First-principles data

formula; space group; system; method; result
BaCr2O8Y; C2; -; r2SCAN+U; "shortest Cr–O distance 1.61 Å; shortest Y–O distance 2.17 Å; shortest Ba–O distance 2.78 Å"
Al2IrO6; P42/mnm; -; r²SCAN; "electric field gradient (EFG) V_zz at iridium nuclei -40.3 ×10²¹ V/m²; (V_xx − V_yy)/V_zz at the Ir site 0.77"
η-N3Ta2; -; conduction electrons; HSE06 + spin-orbit coupling; "thermopower S with 1e+19 carriers/cm³ at 300 K 7 uV/K; thermopower S with 1e+20 carriers/cm³ at 300 K 7 uV/K"
Cd2HgSe3; Cc; -; r2SCAN+rVV10; "root-mean-square displacement of mercury atoms along a at 298 K 0.195 Å; Hg rms displacement from equilibrium along b, ⟨u_b²⟩^(1/2), at 298 K 0.198 Å; root-mean-square displacement of mercury along the c axis at 298 K 0.199 Å; root-mean-square displacement of cadmium atoms along a at 298 K 0.159 Å; Cd rms displacement from equilibrium along b, ⟨u_b²⟩^(1/2), at 298 K 0.156 Å; root-mean-square displacement of cadmium along the c axis at 298 K 0.159 Å"